Task: estimate the r2SCAN result for Pd2GeSi in Pmn21, no. 31 (biaxial ε∥ = +1.5%, (001) plane).
Answer: lattice constant a 3.515 Å, lattice constant b 5.835 Å, lattice constant c 6.123 Å, density 8.291 g/cm³, mean distance to the nearest neighbour 2.480 Å and shortest distance from Ge to its first shell of neighbours 2.523 Å